Simulation summary

Crystal, Case, Functional, Remark, Reaction energy (each species adsorbed separately) [eV]
the reaction cyclo[CH2CH2CH2CH2CH2CH2CHCH]* → cyclo[CH2CH2CH2CHCH2CH2CHCH]* + H* on Rh(111), -, rev-vdW-DF2, not checked against measurements, 0.22
reaction Ni(acac)* + H* → Ni* + Hacac* on Si-terminated NiSi2(111), "Hacac: acetylacetone (enol), acac: acetylacetonate", r²SCAN+rVV10//rev-vdW-DF2, this method puts whole depositions too far uphill, 0.45